r²SCAN+rVV10 gives a F-43m BP(111)B/P63mc InN(11-20) stack a work of separation of 2.22 J m⁻², a shortest distance across the interface of 1.34 Å and an interfacial dipole energy of 0.261 eV.
r²SCAN+rVV10 predicts that C2/m NbSb2(10-1) on P21/m Pt6Si5(001) has a work of separation of 1.84 J m⁻², a shortest distance across the interface of 2.63 Å and a contact potential difference Φ(NbSb2) − Φ(Pt6Si5) of -0.323 eV.
r²SCAN+rVV10 gives an I4/mmm In(001)/I-42m Zr3GeO8(001) stack (remark: this method failed a lab check: work of separation) a work of separation of 0.463 J m⁻².
r²SCAN+rVV10 predicts that a Fm-3m Al(100)/Fm-3m NiO(100) stack (remark: this method failed a lab check: work of separation) has a work of separation of 2.40 J m⁻².